Calculated properties

According to AM05, TaIr3O8 [R-3] has a calculated E_gap of 0.00 eV.
At the rMS-RPBEl level, Y4Rh3Pt [P4/mmm] (remark: doubtful: it includes the strain energy of another functional's geometry) shows a formation energy of -0.90 eV per atom.